DFT results

ωB97M-V//ωB97X-D3(BJ) run on gaseous AsCl2(hmds), name: (bis(trimethylsilyl)amino)dichloroarsine finished: As 4p weight in the excess-electron MO of the relaxed anion = 76 %, Cl 3p weight in the excess-electron MO of the relaxed anion = 14 %, N 2p weight in the excess-electron MO of the relaxed anion = 5 %, root-mean-square radius of the excess electron's orbital at the optimized anion geometry = 1.9 Å